Calculated properties

Compound & Space group & Functional & Remark & Formation energy referenced to the P63/mmc phases of AgZn2 and AgMg2 [meV per atom] \\
\hline
ZnMgAg & #63 & PBEsol & doubtful: the cell and its end members may not have kept one structure & -64.03 \\
ZnMg3Ag2 & #194 & r2SCAN & doubtful: the cell and its end members may not have kept one structure & -64.68 \\